First-principles data

Mg10LaPd2 (space group P-1), neutral Mg vacancy (8-fold site), 26-atom cell, from the pure elements by mBEEF (remark: doubtful: it includes the strain energy of another functional's geometry) → formation energy 0.71 eV
hcp Ni (space group P63/mmc), (10-11) surface, 5.6 Å film by DFT-PBEsol → surface energy 2.41 J/m2 [lab value: Ni (Fm-3m): mean surface energy 1.82 J/m²]